Calculated properties

Zr6ZnSb2 (P-62m, hexagonal) by r2SCAN → volume 22.0 Å³ per atom